First-principles data

SevenNet-0 (machine-learned potential) gives NiAuIn (space group Imma) (remark: doubtful: it relaxed to a cell whose proportions differ from the given one's by over 8%) a bulk modulus K of 100 GPa.
hybrid DFT (HSE06) gives SnSc₄AsTe₂ (space group No. 10) a lowest Γ-point phonon frequency excluding acoustic modes (imaginary reported as negative) of 71.77 cm⁻¹.
DFT (PBEsol) gives Ba4Mg4AsP3O2 (space group Amm2) (-4.5% biaxial strain in the (010) plane) (remark: doubtful: two programs disagree under PBEsol) an elastic strain energy of 41.63 meV/atom.
DFT (r2SCAN) predicts that zinc-blende SiGe (space group F-43m) (-2.4% uniaxial strain along [001]) has a cell volume per atom of 21 Å³/atom.
SG4 predicts that Ir₁₀WV (space group No. 44) has an electronic density of states near the Fermi level (within about 0.4 eV) of 0.823 states/eV per atom.
DFT (PBEsol) predicts that PbCaSr (space group No. 62) (+2.4% shear strain between [010] and [001]) (remark: doubtful: the gap is so narrow that the bands may be inverted) has an orientationally averaged effective hole mass (harmonic average) of 0.203 m_0.
DFT-LDA predicts that PdS6Br2 (space group P-1) has an effective mass of electrons of 1.03 m_0.
DFT (r2SCAN) gives CoZr₂Ge (space group No. 11) (+1% biaxial strain in the (010) plane, other dimensions held) a mean nearest-neighbour distance of 2.559 Å, a shortest Zr nearest-neighbour distance of 2.623 Å and a distance from Zr to its farthest first-shell neighbor of 3.079 Å.
MACE-MPA-0 (machine-learned potential) gives Bi₂Rb (space group No. 227) a cell volume per atom of 38 Å³/atom.
DFT (r2SCAN) gives NiCoTa₂Si₄ (space group No. 6) a density ρ of 9.493 g/cm^3, a mean nearest-neighbour distance of 2.393 Å, a lattice parameter a of 4.935 Å, a b-axis length of 3.808 Å, a cell length c of 6.000 Å and a β (conventional cell) of 113.3 °.
DFT (r2SCAN) predicts that Sn₄Cu₂NbZr (space group No. 8) (at 16 GPa) has a distance from Zr to its farthest first-shell neighbor of 3.033 Å and a volume change of -10.63 %.
AM05 gives CdHg₃S₄ (space group No. 215) (remark: doubtful: the gap is so narrow that the bands may be crossed or inverted) a calculated band gap of 0.0 eV.
MACE-MPA-0 (machine-learned potential) gives BeCuGaSe3 (space group Cc) (-1% biaxial strain in the (001) plane) a cell volume per atom of 21 Å³/atom.
DFT (r2SCAN) predicts that Ge₃Si (space group No. 11) (-1% biaxial strain in the (001) plane) has a distance from Si to its farthest first-shell neighbor of 2.408 Å and a perpendicular strain ε⊥ along the (001) normal of 0.417 %.
r2SCAN+D3(BJ)-ATM gives C14H16Cl2N2O6 (space group P-1) (at 8 GPa) (remark: doubtful) an orientationally averaged effective hole mass (harmonic average) of 3.835 m_0.
PET-OMat-S+D3(BJ) (machine-learned potential) gives In2GaTeSe2 (space group Cm) a GH of 14.71 GPa, a Young's modulus (Voigt–Reuss–Hill average) of 37.36 GPa and a Poisson's ratio (Hill) of 0.270.